DFT results

| Crystal | Symmetry | Functional | Remark | Energy of mixing ΔE_mix (reference states: Ag₃Cd and Pd₃Cd, both in space group Pm3̄m) [meV atom⁻¹] |
|---|---|---|---|---|
| AgPd₅Cd₂ | I4/mmm, tetragonal | r²SCAN | doubtful: the cell and its end members may not have kept one structure | -39.89 |
| Ag3Pd3Cd2 | Fmmm | OFR2 | doubtful: it includes the strain energy of another functional's geometry | -84.65 |